According to PBEsol on r²SCAN geometries, In migration by the vacancy mechanism in TiC (Fm-3m) (on C's site, paired with a vacancy of C) (remark: not checked against measurements; activation energies built on it missed their lab check) has a migration barrier (in all three dimensions) of 3.06 eV and a top of the highest hop in which the guest moves (above the lowest guest-vacancy pair) of 1.86 eV.

At the r²SCAN level, an O atom (bonded to 3 In and 1 Zn; 3.56 Å from the defect) at interstitial H (charge -1; as a hydroxyl; nearest metals Zn at 2.5 Å, In at 2.6 Å, In at 2.6 Å, Ga at 2.6 Å and In at 2.9 Å) in amorphous In-Ga-Zn oxide (In:Ga:Zn = 3:1:1) (remark: not checked against measurements; a learned potential made the glass; metals trap two of the electrons, and in HSE06 such forms are almost never as stable as charge +1; includes a lasting rearrangement of the glass; without the cell's charged background, about 0.2 eV higher per unit of positive charge; with the core hole its sign may differ) shows an initial-state O 1s binding-energy shift (relative to its element's mean in the defect-free film) of 0.19 eV and an initial-state O 1s binding-energy shift (relative to the same atom without the defect) of 0.07 eV.

According to rev-vdW-DF2//r²SCAN+rVV10, the etch step SF6(g) → 2 F (each on 2 Ru) + SF4 (on 1 Ru), where the SF4 is held only through its F, with no bond from its S to the surface (SF6 breaking its S-F bond) on clean (10-10) surface of ruthenium (0.92 nm^2 surface supercell) (remark: not checked against measurements; its electronic state is in doubt; r2SCAN+rVV10's magnetism here may be an artefact) has an activation barrier (from the adsorbed state) of -0.08 eV, a transition-state energy (relative to the separated reactants) of -0.28 eV, a reverse barrier of 3.11 eV and an overall barrier (largest rise from any state to a later one) of 0.00 eV.

According to ωB97M-V/SMD//B3LYP-D4 with no outer waters, aqueous [Sr(C4H5O6)(H2O)7]⁺ (dodecahedral, singlet, ligand bound by 1 carboxyl O, protonated at alcohol O ×2 and carboxyl O; ligand, in any protonation state: L-tartrate) has a HOMO energy of -10.498 eV, a LUMO energy (may be a diffuse state) of 0.342 eV, a continuum solvation energy of -411.5 kJ/mol and a dipole moment (about the center of mass) of 23.64 D.